amorphous In-Ga-Zn oxide (In:Ga:Zn = 10:1:1), interstitial H (charge -1)
functional: r²SCAN
remark: not checked against measurements; a learned potential made the glass; with the core hole its sign may differ; some sites aren't minima in HSE06; some sites include a lasting rearrangement of the glass; most sites probably have a lower form
1σ scatter in the initial-state O 1s XPS binding-energy shift among 28 sites, each averaged over the O within 4 Å of the defect, relative to the same atoms without it: 0.10 eV

amorphous oxide of In and Zn in the atomic ratio 1:3, O vacancy holding two H (charge +2)
functional: r²SCAN
remark: not checked against measurements; a learned potential made the glass; with the core hole its sign may differ
1σ scatter in the initial-state O 1s XPS binding-energy shift among 7 sites, each averaged over the O within 4 Å of the defect other than hydroxyl O, relative to the same atoms without it: 0.05 eV

a-InGaZnO (In:Ga:Zn = 1:3:2), O vacancy holding one H (charge -1; with two electrons trapped on metals)
functional: r²SCAN
remark: not checked against measurements; a learned potential made the glass; with the core hole its sign may differ; some sites may ionize in a larger cell; some sites aren't minima in HSE06; some sites include a lasting rearrangement of the glass; most sites are probably less stable than at charge +1
1σ scatter in the initial-state O 1s XPS binding-energy shift among 26 sites, each averaged over the O within 4 Å of the defect, relative to the same atoms without it: 0.10 eV